m-hafnium oxide, substitutional W impurity at the Hf site paired with a substitutional S impurity at the O site, global-minimum configuration found for each charge state by DFT-HSE06 (remark: not checked against measurements) => relaxation volume (charge 0) 1.4 Å³
α-cristobalite SiO2(101) with 4.9 single silanols per nm², band of the symmetric Si-C stretch of CH3 bonded to Si (mixed with the symmetric Si-O stretch of O bonded to two Si; one mode per cell) at the reacting site before the step O-SiMe3* + SiH(NMe2)3 → O-SiH(NMe2)2* + SiMe3(NMe2) (earlier: SiMe3(NMe2) binds at O-H and loses NMe2 as HNMe2), 1.6 nm² cell by DFT-PBEsol (remark: not checked against measurements; less sure, as it couples to atoms that were held; rough, from few k-points) => infrared intensity (per cell, summed over both in-plane directions) 1.1 km/mol